DFT results

crystal, symmetry, system, functional, off-diagonal share of the lattice thermal conductivity at 300 K in an MLIP-based BTE calculation [%], "4-phonon scattering normalised by total scattering for heat-transporting modes at 300 K (phonon Boltzmann equation, MLFF) [%]", thermal-conductivity-weighted median phonon mean free path at 300 K from the BTE with a machine-learning interatomic potential [nm]
ordered NaBeAs0.25P0.75, P-6m2, temperature: 300, "Boltzmann equation in PET-MAD, on a structure that the potential relaxed and DFT didn't", 1, 20, 20.4
Cs2SbO2(AsO4), P21/m, temperature: 300, "Boltzmann equation in PET-MAD, on a structure that the potential relaxed and DFT didn't", 15, 14, 6.8
NiSi5P4, I-4, temperature: 300, "Boltzmann equation in PET-MAD, on a structure that the potential relaxed and DFT didn't", 0.0, 5, 154.1
USr3O6, R3, temperature: 300, "Boltzmann equation in PET-OMat, on a structure that the potential relaxed and DFT didn't", 11, 5, 35.4